r²SCAN, with half a hole run on Sc₂NCl₂ (space group P3̄m1), element: N, hole: half finished: first-inflection energy of the N 1s absorption edge with half a core electron removed = 398.8 eV, energy of the first N K-edge XANES peak in the half-core-hole approximation = 399.2 eV, photoabsorption cross section σ at the first maximum of the nitrogen K edge in the half-core-hole approximation = 2.004 Mb, energy of the strongest N K-edge peak with a half core hole = 401.3 eV